According to PBEsol ΔSCF on r²SCAN+rVV10 geometries, a surface Si atom (bonded to 3 Si, and to Cl of the adsorbate; 0.4 Å below the adsorbate-free surface's top heavy atom; one of 2 alike) beside reacted TaCl5 (split into Cl4Ta (on Si) and Cl (on Si)) on bare Si(100), with buckled dimers (p(2×2)) (coverage 0.85 per nm²) (remark: its lab check passed, but had no case like this; other products may be lower) has a BE(Si 2p3/2) relative to E_vac of the surface prior to adsorption (single-line experimental calibration) of 105.11 eV and a Si 2p3/2 CLS relative to the substrate component of 0.77 eV.

At the HSE06 ΔSCF on r²SCAN+rVV10 geometries level, a Si atom (in C8H11O2Si; bonded to 2 O and C, and to O of the surface) of reacted SiPh(OMe)3 (split into C8H11O2Si (on O) and CH3O (on Si)) on dried amorphous SiO2, with strained, exposed Si and 1.4 free OH per nm² (coverage 0.69 per nm²) (remark: its lab check passed, but had no case like this; one small patch, and a learned potential made the glass; the surface is metastable, as it has a lower form; other products may be lower) shows a BE(Si 2p3/2) relative to E_vac of the surface prior to adsorption (single-line experimental calibration) of 106.81 eV and a Si 2p3/2 CLS relative to the substrate component of -2.05 eV.

At the PBEsol ΔSCF on r²SCAN+rVV10 geometries level, a surface Si atom (bonded to 3 Co and 2 Si, and to N of the adsorbate; level with the adsorbate-free surface's top heavy atom; one of 2 alike) beside intact adsorbed SiH(NMe2)3 on bare CoSi₂(111) slab whose topmost trilayer is Si–Co–Si (adsorbed at an areal density of 0.91/nm²) (remark: its lab check passed, but had no case like this; at best metastable, as a reacted form is lower) shows an EB(Si 2p3/2) (EF = 0, calibrated to one experimental line) of 99.58 eV and a Si 2p3/2 CLS relative to the substrate component of 0.01 eV.